First-principles data

crystal & symmetry & theory & incompressibility [GPa] \\
\hline
Al$_2$CuSc & P4/mmm & HISS & 93 \\
BiMnSbO$_6$ & P312 & PET-OMat-S (machine-learned potential) & 100 \\